Simulation summary

crystal	case	functional	remark	isotope ratio of diffusion coefficients D$_H$/D$_D$ at T = 100 °C	isotope ratio of diffusion coefficients D$_H$/D$_D$ at T = 200 °C	isotope ratio of diffusion coefficients D$_H$/D$_D$ at T = 300 °C	isotope ratio of diffusion coefficients D$_H$/D$_D$ at T = 400 °C
H at an interstitial site in low-density amorphous InGaZnO$_4$, ρ = 5.53 g cm⁻³	N = 168 atoms, sample 7	r²SCAN + transition-state theory	a learned potential made the glass; not checked against measurements	2.7	2.2	1.9	1.7
interstitial H in amorphous In-Ga-Zn oxide (In:Ga:Zn = 5:1:3)	168-atom sample no. 3	r²SCAN + transition-state theory	a learned potential made the glass; not checked against measurements	3.6	2.8	2.4	2.1
interstitial hydrogen in amorphous indium zinc oxide (In:Zn = 1:3)	N = 153 atoms, sample 2	r²SCAN + transition-state theory	a learned potential made the glass; not checked against measurements	1.5	1.4	1.3	1.2